First-principles data

## orthorhombic AuGaSTe in Fmmm, #69
DFT (r2SCAN) results
cell volume per atom: 22.6 Å³/atom

## rhombohedral Na2HCl in R-3m, #166, (0001) in-plane biaxial strain of -0.8%
DFT (r2SCAN) results
cell volume per atom: 18.1 Å³/atom